Simulation summary

Within DFT-r2SCAN, a neutral missing Sc atom ($\mathrm{v_{Sc}}$) in Ga$_2$Sc$_6$O (space group Fm$\bar{3}$m) (36-atom cell, from the pure elements) is found to have an energy of formation of 0.9 eV.

A neutral N interstitial in VCr2AlB4 (space group Pmmm) (32-atom cell, from the pure elements) was studied in DFT (LDA) (remark: doubtful: it includes the strain energy of another functional's geometry), where its energy of formation equals -0.7 eV.